Calculated properties

- a free-standing (100) film of 8 cation layers cut from tetragonal (P42/nmc) HfO2, indexed on a 3.6 × 3.6 × 5.2 Å cell, with 1 HCl taken up on each face per 37 Å² cell: one-shot HSE06 on r2SCAN+rVV10 orbitals and geometries (remark: not checked against measurements; rough, as the bare film leaves this phase) average adsorption energy E_ads per HCl molecule, referenced to the clean slab (negative if favourable) -1.639 eV
- amorphous In-Ga-Zn oxide (In:Ga:Zn = 1:2:1), O atom (bonded to 1 In, 1 Ga and 2 Zn; 2.79 Å from the defect) at an O vacancy (charge 0; the missing O was bonded to 3 Ga; nearest metals Ga at 1.6 Å, Ga at 1.8 Å, Ga at 2.4 Å, Zn at 2.7 Å and Ga at 3.5 Å): HSE06 on r2SCAN geometries (remark: such values missed their lab check; a learned potential made the glass) nuclear quadrupole coupling constant C_Q of ¹⁷O -3.61 MHz